Formula, Space group, Method, Remark, CBM effective mass [mₑ]
C4H5BrClN3, P-1, HLE17, doubtful, 6.40
C11H12FAtN4O3, P1, r2SCAN+rVV10, -, 1.88